Simulation summary

formula & symmetry & case & method & remark & E$_{form}$ [eV] \\
\hline
Ca$_2$PdCu$_4$Ge$_3$ & P$\bar{4}$m2 & v$_{Ge}^{0}$ (5-fold site), 30-atom supercell, referenced to the pure elements & DFT-r2SCAN & - & 1.11 \\
YCu11Zn & P-1 & neutral B interstitial, 26-atom cell, from the pure elements & DFT-HSE06 & doubtful: it includes the strain energy of another functional's geometry & 1.65 \\
MgHfPt2Sb2 & Fdd2 & neutral Hf vacancy, 24-atom cell, from the pure elements & rev-vdW-DF2 & doubtful: it includes the strain energy of another functional's geometry & 2.97 \\
Al2O3 & Cm & neutral O vacancy (3-fold site), 30-atom cell, O-rich & LAK & doubtful: it includes the strain energy of another functional's geometry & 7.20 \\